We ran r2SCAN+rVV10 on K₃YAc₂S₆ (space group C2/m, #12) and found that its number of electrons in occupied 3p states per S atom is 4.9 and its normalized first moment of the occupied S 3p projected density of states about the VBM is -0.98 eV.

We ran r2SCAN on La₂WO₆ (space group P2₁2₁2₁, #19) and found that its number of electrons in occupied 5d states per La atom is 1.1, its normalized first moment of the occupied La 5d projected density of states about the VBM is -2.44 eV, its number of electrons in occupied 4f states per La atom is 0.2, its normalized first moment of the occupied La 4f projected density of states about the VBM is -1.37 eV, its number of electrons in occupied 5d states per W atom is 3.0 and its normalized first moment of the occupied W 5d projected density of states about the VBM is -3.93 eV.

When Pt₃Ge (space group Imma, #74) is calculated with r2SCAN, the number of electrons in occupied 5d states per Pt atom is 9.0, the Pt 5d-band center vs. EF (occupied states) is -3.55 eV, the number of electrons in occupied 4s states per Ge atom is 1.5, the Ge 4s-band center vs. EF (occupied states) is -9.61 eV, the number of electrons in occupied 4p states per Ge atom is 2.6 and the Ge 4p-band center vs. EF (occupied states) is -5.51 eV.

When ordered ZrTe₀.₅S₁.₅ (space group C2/m, #12) is calculated with r2SCAN+rVV10, the number of electrons in occupied 4d states per Zr atom is 2.7, the number of electrons in occupied 5s states per Te atom is 1.8, the normalized first moment of the occupied Te 5s projected density of states about the VBM is -10.90 eV, the number of electrons in occupied 5p states per Te atom is 4.3, the normalized first moment of the occupied Te 5p projected density of states about the VBM is -2.31 eV and the number of electrons in occupied 3p states per S atom is 4.6.

We ran r2SCAN on MgNi6In6 (space group Immm) and found that its number of electrons in occupied 3d states per Ni atom is 8.9, its Ni 3d-band center vs. EF (occupied states) is -1.74 eV, its number of electrons in occupied 5s states per In atom is 1.2, its In 5s-band center vs. EF (occupied states) is -6.02 eV, its number of electrons in occupied 5p states per In atom is 2.4 and its In 5p-band center vs. EF (occupied states) is -3.71 eV.

When Fe₂Zn₃ (space group I4/mmm, #139) is calculated with r2SCAN, the number of electrons in occupied 3d states per Fe atom is 6.9, the Fe 3d-band center vs. EF (occupied states) is -2.67 eV, the number of electrons in occupied 3d states per Zn atom is 10 and the Zn 3d-band center vs. EF (occupied states) is -7.75 eV.

When GdWN₃ (space group P2₁/m, #11) is calculated with r2SCAN, the number of electrons in occupied 2p states per N atom is 4.1 and the normalized first moment of the occupied N 2p projected density of states about the VBM is -2.48 eV.

When SrCa3Zn (space group Cm) is calculated with r2SCAN, the number of electrons in occupied 3d states per Zn atom is 10 and the Zn 3d-band center vs. EF (occupied states) is -7.22 eV.

When Sr₂Pt₄GaSn₃ (space group P4̄m2, #115) is calculated with r2SCAN, the number of electrons in occupied 5d states per Pt atom is 9.1, the Pt 5d-band center vs. EF (occupied states) is -3.40 eV, the number of electrons in occupied 4s states per Ga atom is 1.4, the Ga 4s-band center vs. EF (occupied states) is -6.31 eV, the number of electrons in occupied 4p states per Ga atom is 2.2 and the Ga 4p-band center vs. EF (occupied states) is -3.14 eV.

When HfTiMoAu (space group P4mm) is calculated with r2SCAN, the number of electrons in occupied 5d states per Au atom is 9.5 and the Au 5d-band center vs. EF (occupied states) is -5.48 eV.

We ran r2SCAN on Ca₂Al₃Si₃O₁₃ (space group P2₁/m, #11) and found that its number of electrons in occupied 3p states per Al atom is 0.7, its normalized first moment of the occupied Al 3p projected density of states about the VBM is -4.17 eV, its number of electrons in occupied 3p states per Si atom is 0.9, its normalized first moment of the occupied Si 3p projected density of states about the VBM is -4.49 eV, its number of electrons in occupied 2p states per O atom is 5.2 and its normalized first moment of the occupied O 2p projected density of states about the VBM is -2.75 eV.

When CaCd₂As₂ (space group P3̄m1, #164) is calculated with r2SCAN, the number of electrons in occupied 4d states per Cd atom is 10, the normalized first moment of the occupied Cd 4d projected density of states about the VBM is -8.99 eV, the number of electrons in occupied 4s states per As atom is 1.8, the normalized first moment of the occupied As 4s projected density of states about the VBM is -10.76 eV, the number of electrons in occupied 4p states per As atom is 4.8 and the normalized first moment of the occupied As 4p projected density of states about the VBM is -2.43 eV.